First-principles data

Ra2MgCaSe4 in P2/m
functional: PET-MAD-S 1.6+D3(BJ) (machine-learned potential)
ΔE$_f$: -1.97 eV/atom

Bi$_2$Se$_6$Sr$_3$ in #166
functional: vdW-DF-cx
remark: doubtful: it includes the strain energy of another functional's geometry
ΔE$_f$: -1.31 eV/atom